Crystal & Symmetry & Case & Functional & ⁶⁹Ga quadrupole coupling constant [MHz] & net spin within the atom's Voronoi cell [electrons] \\
\hline
wurtzite gallium nitride & No. 186 & gold substitutional on gallium, charge -1, spin 1/2, about C3v symmetry, nucleus: Ga with 4 N at 1.92 to 1.96 Å, 3.21 Å from the atom with the most spin, mean of 3 alike & r2SCAN on HSE06 geometries & 8.69 & -0.001 \\